compound, symmetry, system, method, remark, result
BN, F-43m, "Si on B's site next to a vacancy of N, charge -1, spin 1/2, about C1 symmetry, nucleus: B with 3 N at 1.54 to 1.62 Å and 1 Si at 2.00 Å, 2.72 Å from the atom with the most spin", PBEsol on HSE06 geometries, -, isotropic ¹¹B hyperfine coupling constant 27.0 MHz; dipolar hyperfine coupling T of ¹¹B (A∥ = a_iso + 2T) 4.65 MHz; boron-11 quadrupole coupling constant (QCC) -2.12 MHz; site spin magnetisation (Voronoi-cell integration) 0.060 electrons
Eu-doped polar orthorhombic ZrO2 (Pca2₁) with Eu on 6.25% of cation sites and charge-compensating vacancies on 1.56% of O sites, -, "stress-free, Zr30Eu2O63 SQS supercell, one configuration", r2SCAN+rVV10, not checked against measurements, B_VRH 211 GPa; modulus of rigidity (Hill average) 97 GPa
polar orthorhombic Hf0.5Zr0.5O2 (space group Pca2_1) with 6.25% of the cations replaced by Al and 6.25% by Ta, -, "(001)-oriented film, ε = 0% (biaxial), one Hf14Zr14Al2Ta2O64 special quasirandom structure, monodomain, x1 along the long cell axis, x3 along P referenced to fluorite", DFT-PBEsol, not checked against measurements, elastic stiffness constant C44 82 GPa; elastic stiffness constant C55 75 GPa; elastic stiffness constant C66 115 GPa
shorted MIM capacitor with a wurtzite Al0.67Sc0.33N(0001) dielectric and Ir(111) electrodes, -, "8 cation planes thick, ordered alloy with zigzag chains of the rarer cation, fcc Ir strained to fit the film, abrupt single-domain model, polarized from bottom to top, with one N moved from the film's outermost layer into the electrode at the top interface, one per 55 Å², neutral cell, planes counted from the interface that the polarization points away from", r2SCAN+rVV10, not checked against measurements, cation–anion polar displacement along the film normal in cation plane 7 0.49 angstrom; cation–anion polar displacement along the film normal in cation plane 8 0.65 angstrom
interstitial N2 in a-InGaZnO4, -, mean over sites beside voids, hybrid DFT (HSE06), a learned potential made the glass; not checked against measurements; a lower hop is often missed; one hop doesn't show how mobile it is, lowest single-hop diffusion barrier for N2 (q = 0) 1.68 eV
oxidation of the Si–Ge bond in SiH(GeH3)2-GeH3 (a cluster model of SiGe) by aqueous H2O2 in the presence of F⁻, -, "multi-step oxidation pathway, 3 extra explicit waters, 1 mol L⁻¹ pre-associated etchant", r2SCAN-D4/SMD//B3LYP-D4, this method missed its lab check, "ΔG of the reactant complex vs. separated reactants (25 °C) 23.4 kJ mol⁻¹; Gibbs activation energy ΔG‡ of TS1 measured from the separate reactants (2 H transfers with formation of the Si-O bond, 25 °C) 71.4 kJ mol⁻¹; Gibbs free energy of the intermediate (adduct) relative to the separated reactants at 25 °C 66.0 kJ mol⁻¹; Gibbs free energy change from the free reactants to the second transition state (Ge–O bond forms as the Si–Ge and O–O bonds break and hydrogen is transferred) at 25 °C 66.9 kJ mol⁻¹; Gibbs energy ΔG of the post-reactive complex relative to the reactants at infinite separation (25 °C) -377.7 kJ mol⁻¹"
amorphous Ga-Zn-O with Ga:Zn = 2:1, -, "Zn atom (bonded to 3 O; to 4 O without the defect; 2.72 Å from the defect) at an O vacancy (charge +2; the missing O was bonded to 3 Ga and 1 Zn; nearest metals Ga at 2.4 Å, Ga at 2.4 Å, Ga at 2.5 Å, Zn at 2.7 Å and Zn at 3.0 Å)", HSE06 on r2SCAN geometries, such values missed their lab check; a learned potential made the glass; includes a lasting rearrangement of the glass, zinc-67 quadrupolar coupling C_Q 59.8 MHz
bare AlN(10-10), -, "C atom (bonded to 3 H and C; one of 4 alike) of intact adsorbed Hf(NEtMe)4, coverage 0.59 per nm²", r2SCAN+rVV10, "partly dissociated, with a bond stretched by over 18%; at best metastable, as a reacted form is lower", bond length d(C-H) 1.09 angstrom; carbon–carbon bond length 1.53 angstrom; height above the topmost non-hydrogen atom of the adsorbate-free surface 2.9 angstrom
F on O's site in amorphous In-Ga oxide (In:Ga = 2:1), -, mean over sites, DD-PBE0, "a learned potential made the glass; not checked against measurements; the sites that gave a value needn't be typical; some of the neutral vacancies are shallow in r2SCAN, and may ionise in a larger cell", "Fermi level, counted upwards from the conduction band minimum, at which the ion takes two electrons and parts into a neutral O vacancy and a distant ion (charge +1) 0.61 eV"
isolated Ti atom adsorbed at the B-type ledge of Au(111) (triangular microfacet geometry), -, -, transition-state theory on r2SCAN+rVV10, "this method missed its lab check on barriers; a lower site may have been missed; the adatom is metastable, as it's lower once it enters or rearranges the surface", "interlayer mass-transport rate per path, hopping mechanism, downward, at 25 °C 8500 s⁻¹; interlayer mass-transport rate per path, hopping mechanism, downward, at 100 °C 430000 s⁻¹; interlayer mass-transport rate per path, hopping mechanism, downward, at 250 °C 3.7e+07 s⁻¹; interlayer mass-transport rate per path, hopping mechanism, downward, at 400 °C 4.4e+08 s⁻¹"
InAs (space group F-43m) doped with Sn to 1.1×10²¹ cm⁻³ (6.25% substitution of As), -, "neutral dopant repeated periodically, cell clamped at the dopant-free r2SCAN+rVV10 lattice, SO coupling ignored", HSE06 on r2SCAN geometries, this method missed its lab check, rigid-band blue shift of the absorption edge of the undoped host at the same hole density 0.592 eV; optical hole mass with E_F shifted rigidly in the undoped host bands to give the same hole count 0.477 m_0; bare plasma frequency ω_p of the pristine host under rigid-band p-type doping to the same carrier density 1.79 eV
surface step AlH(CH3)2* + NiCl2* → AlH(CH3)2Cl* + NiCl* on the aluminum-terminated (100) face of NiAl, -, -, r2SCAN+rVV10//rev-vdW-DF2, the same calculation in rev-vdW-DF2 missed its lab check, E_a relative to separately adsorbed reactants 0.38 eV
ordered Hf0.5Zr0.5O2, #7, "C replacing O paired with Sc replacing Hf, polar orthorhombic phase, Hf and Zr in alternate (001) planes, charge +2, spin 1/2, on the O site with 1 Hf and 2 Zr at a mean 2.11 Å, about C1 symmetry, nucleus: O with 1 C at 1.36 Å, 1 Sc at 2.17 Å, 1 Hf at 2.21 Å and 1 Zr at 2.60 Å, 1.36 Å from the atom with the most spin", hybrid DFT (HSE06), -, isotropic hyperfine interaction with the oxygen-17 nucleus -13.4 MHz; ¹⁷O dipolar hyperfine coupling T (A∥ = a_iso + 2T) -19.5 MHz; ¹⁷O C_Q -7.37 MHz; η 0.69; site spin magnetisation (Voronoi-cell integration) 0.112 electrons; spin-up minus spin-down s occupation in the atom's PAW sphere 0.002 electrons
reaction MoCp(CO)2(NO)* → Mo(cyclo[CCHCHCHCH])(CO)2(NO)* + H* on Mo(321) precovered with 10.8 NH per nm², -, lateral cell area: 1.67 nm², harmonic transition-state theory on rev-vdW-DF2, "this method missed its lab check on clean surfaces' barriers; the surface itself rearranges; an adsorbed state may be short-lived; it may split as it lands; the barrier may be far too high, as the path may not begin at the reactant's lowest pose; may be too fast, as any rise to the separated fragments isn't counted", log10 of the rate constant of the forward reaction in s⁻¹ at 200 °C 0.9; log10 of the rate constant of the forward reaction in s⁻¹ at 300 °C 3.0; log10 of the rate constant of the forward reaction in s⁻¹ at 400 °C 4.5
SiCl3F adsorbed on Co/Si-terminated CoSi2(110), -, -, detailed balance with unit sticking on optB88-vdW//rev-vdW-DF2, the same calculation in rev-vdW-DF2 missed its lab check on binding energies, log10 of the rate constant for desorption in s⁻¹ at 200 °C 11.2; log10 of the rate constant for desorption in s⁻¹ at 300 °C 12.0; log10 of the rate constant for desorption in s⁻¹ at 400 °C 12.4
a-In–Ga–Zn–O with cation ratio In:Ga:Zn = 3:1:2, -, "In atom (neighbours O at 2.14, 2.23, 2.24, 2.24 and 2.42 Å; H at 1.81 Å; nearest metal Zn at 3.01 Å; 1.8 Å from the defect) at an O vacancy with one H 2.1 Å away (charge -1; as H on metal; the missing O was bonded to 3 In; the metals nearest to the vacant site are In at 1.8 Å, In at 2.1 Å, In at 2.5 Å, In at 3.7 Å and In at 3.7 Å)", r2SCAN ΔSCF, "not checked against measurements; a learned potential made the glass; the structure isn't a minimum in HSE06; it may ionize in a larger cell; metals trap two of the electrons, and in HSE06 such forms are almost never as stable as charge +1; without the cell's charged background, about 0.2 eV higher per unit of positive charge", "In 3d chemical shift in binding energy, referenced to the average of all In sites in the defect-free film -0.11 eV"
TiN, #225, "close-packed A-type step (square microfacet) on the Ti-terminated (111) surface, single-layer unreconstructed step on the (335) vicinal, terrace width 9.5 Å, second most stable termination in PBEsol at mid-range chemical potentials, lowest-CN site Ti (CN = 3), ΔN_N = +0.33 per period relative to the stoichiometric crystal and terraces", RPBE on rescaled PBEsol geometries, the same calculation in r2SCAN+rVV10 missed its lab check; the unreconstructed terrace may be unstable against steps, step-edge formation energy per repeat (Δμ at the centre of the window between the elemental limits) -436 meV; formation energy per unit length of step edge (chemical potentials centered between the pure-element bounds) -144.2 meV/Å; titanium-rich step-edge formation energy per repeat (μ_Ti at its pure-element value) 75 meV; nitrogen-rich step-edge formation energy per repeat (μ_N at its pure-element value) -948 meV
the aqueous equilibrium [Au(C3H3O4)(H2O)] ⇌ [Au(C3H3O4)(OH)]⁻ + H⁺, -, "ligand, in any protonation state: malonate", r2SCAN-D4/SMD//B3LYP-D4 with 12 explicit outer waters, the same calculation in ωB97M-V/SMD missed its lab check; the method's mean absolute error on like measurements is 2.6 log units, acid dissociation exponent at 25 °C 3.7
cubic GaSb, -, "Sb monovacancy, charge +1, atom: Sb with 4 Ga at 2.61 to 2.69 Å, 4.4 Å from the defect", HSE06 ΔSCF on r2SCAN geometries, "such values missed their lab check, which had only other elements; one k-point can split like atoms by about 0.3 eV", Sb 3d core-electron binding energy shift (ΔCEBE) relative to the pristine lattice 0.29 eV
an O vacancy with added 2 H near the interface of amorphous Al2O3 on amorphous SiO2, -, 5.2 Å into the amorphous Al2O3 from interface 1, HISS, one site in one model; one charge is only metastable; the passivant doesn't stay bonded at the defect; includes a wider rearrangement of the stack; the same calculation in HSE06 missed its lab check, defect level (+2/+1) above E_V of a-Al2O3 7.51 eV
the gas-phase ligand exchange MoF5 + Al(N(CH3)2)3 → Mo(N(CH3)2)F4 + Al(N(CH3)2)2F, -, -, transition-state theory with Eckart tunneling on r2SCAN-D4//ωB97X-D3(BJ), "not checked against measurements; in ωB97M-V at 300 °C it's limited by collisions, so only an upper bound; a lower saddle may exist; overstated, as the saddle lies below the reactants; the pair may be trapped as a complex", "log10 rate constant (cm3 molecule-1 s-1, 100 °C, high-P limit) -9.6; log10 rate constant (cm3 molecule-1 s-1, 200 °C, high-P limit) -9.6; log10 rate constant (cm3 molecule-1 s-1, 300 °C, high-P limit) -9.5; log10 rate constant (cm3 molecule-1 s-1, 400 °C, high-P limit) -9.5"
amorphous In-Ga-Zn oxide (In:Ga:Zn = 1:3:2), -, "O atom (neighbours Ga at 1.84 Å (which has 4 O), Ga at 1.84 Å (4 O), Zn at 1.99 Å (4 O)), defect-free, quenched sample 8, 1 eV broadening, energy scale calibrated to ZnO's measured peak", r2SCAN with a full core hole, such values missed their lab check; a learned potential made the glass, "O K-edge absorption onset at a cross section of 0.25 Mb 532.61 eV; E_centroid (O K-edge XAS, 528–548 eV) 538.80 eV; X-ray absorption peak energy E_p (O K edge, 1st of 2 peaks) 534.6 eV; O K-edge photoabsorption peak location (no. 2 of 2) 537.9 eV"
Li-Al co-doped wurtzite ZnO with 8.33% Li and 8.33% Al on the cation sites, -, "zero stress, single Zn40Li4Al4O48 SQS, homogeneous polarization switching via the nonpolar h-BN-like phase", r2SCAN+rVV10, this method missed its lab check; real films switch at far lower fields, "theoretical intrinsic coercivity from the steepest slope of the polarization-reversal path, forward 14.5 MV/cm; intrinsic coercive field for backward switching, from the steepest slope of the energy path 14.0 MV/cm"
α-Al2O3, R-3c, "Cr on Al's site, charge -2, spin 5/2, about C3 symmetry, nucleus: Al with 6 O at 1.80 to 2.10 Å, 2.87 Å from the atom with the most spin, mean of 3 alike", r2SCAN on HSE06 geometries, "the sign means little, as η is near 1", quadrupole coupling constant C_Q(²⁷Al) -3.21 MHz
bilayer of GaSe-type GaInSe2 (Se-Ga-In-Se from the bottom) on ZrSe2 in AbC BaaB stacking, -, "stacking notation starts at the bottom, capitals mark anions, common in-plane lattice imposed on the layers", optB86b-vdW, not checked against measurements; sensitive to the choice of valence shells, energy relative to AbC AccA stacking 14.79 meV per unit cell; vertical distance between the nearest atomic planes of adjacent layers 3.154 angstrom
substitutional Ir on a top-layer site of the ferromagnetic Ni(111) surface, -, -, RPBE on rescaled rev-vdW-DF2 geometries, the same calculation in rev-vdW-DF2 missed its lab check on pure metals, "substitution energy ΔE_sub (Ir source: solid Ir, Ni sink: bulk ferromagnetic Ni) 0.01 eV; E_seg (vs. equivalent site 4.0 Å deep, negative when this site is preferred) -0.04 eV"
4H-SiC, -, "Cl replacing C paired with a C monovacancy, 4H, q = +3, sites: C (4 Si at 1.89 Å) and C (4 Si at 1.88–1.90 Å)", DFT (r2SCAN), the vacancy's electrons may be shared out unevenly, "q_Bader(Si) at 3.4 Å from the defect centre (mean of 2 atoms, higher-valued of 2 distinct sets there) 2.72 e; C Bader charge averaged over 2 atoms located 3.4 Å from the center of the defect -2.66 e; atoms-in-molecules (AIM) charge of one carbon atom 3.5 Å from the defect's center -2.72 e; C Bader charge averaged over 2 atoms located 4.0 Å from the center of the defect -2.69 e; atoms-in-molecules (AIM) charge of one carbon atom 4.5 Å from the defect's center -2.68 e"
clean rutile SnO2(110), -, "band of the Sn-O stretch of O bonded to Hf and two Sn (mixed with the skeletal bend at Hf bonded to three Cl and three O; skeletal bend at Sn bonded to six O; one mode per cell) at the reacting site after the step HfCl4 → HfCl3* + Cl*, A_cell = 1.3 nm²", rev-vdW-DF2, "not checked against measurements; the product may have lower forms; less sure, as it couples to atoms that were held", infrared intensity per cell for polarization perpendicular to the surface 29 km/mol
amorphous In-Ga-Zn oxide (In:Ga:Zn = 3:2:1), -, "In atom (bonded to 5 O and 1 H; to 5 O without the defect; 1.88 Å from the defect) at an O vacancy with one H 2.3 Å away (charge -1; as H on metal; the missing O was bonded to 2 In and 2 Ga; the metals nearest to the vacant site are In at 1.8 Å, Ga at 2.2 Å, In at 2.4 Å, Ga at 2.4 Å and In at 2.8 Å)", HSE06 on r2SCAN geometries, "such values missed their lab check, which had only other elements; a learned potential made the glass; metals trap two of the electrons, and in HSE06 such forms are almost never as stable as charge +1", C_Q (e²qQ/h) of ¹¹⁵In 206 MHz
TaP, #109, "unsupported (112) film with a thickness of 3.04 nm, made, asymmetric slab of 28 atomic layers, Ta-terminated top surface, T = 300 K, transport along [11-1]", PBEsol on rescaled r2SCAN geometries, not checked against measurements; functionals differ widely on its moments, ballistic Landauer conductance per width 3.89 G₀/nm; area-specific ballistic conductance G_bal/A 0.0997 ×10¹⁵ S/m²; (G_bal/A)/(G_bal/A)_bulk 3.18; electrical conductivity normalized to the bulk value for the same constant relaxation time 1.62
gaseous FeO(OH)2, -, name: dihydroxooxoiron, G0W0@ωB97X-D3(BJ)//ωB97X-D3(BJ), not checked against measurements, "E_B of occupied level 13 (numbered from the HOMO, degenerate levels grouped) 15.2 eV; E_B of occupied level 14 (numbered from the HOMO, degenerate levels grouped) 15.5 eV; E_B of occupied level 15 (numbered from the HOMO, degenerate levels grouped) 17.2 eV; E_B of occupied level 16 (numbered from the HOMO, degenerate levels grouped) 17.8 eV; E_B of occupied level 17 (numbered from the HOMO, degenerate levels grouped) 17.9 eV; E_B of occupied level 18 (numbered from the HOMO, degenerate levels grouped) 28.1 eV"
polar orthorhombic (Pca21) HfO2 with Y on 6.25% of the cation sites and compensating vacancies on 1.56% of the O sites, -, "clamped to the polar phase's (111) plane at +3% biaxial strain, in its own lowest orientation, one quasi-random Hf30Y2O63 cell", r2SCAN+rVV10, -, "Q_Bader(Y), mean 2.25 e; Q_Bader(Hf), mean 2.73 e; Q_Bader(O), mean -1.37 e"